monoclinic TlGeIBr2 (Cm) by HSE06 -> calculated E_g^dir 1.09 eV
rhombohedral NiSnS2Br2 (R-3m) by r2SCAN+rVV10 -> heat of formation -0.61 eV/atom
Rb5BrF4 (R-3m) by DD-RSH-CAM with spin-orbit coupling -> calculated E_g 7.41 eV
Rb2HfAs2 (Ibam) by r2SCAN, of the electrons alone, at long wavelengths -> optical birefringence 0.810, refraction index 2.355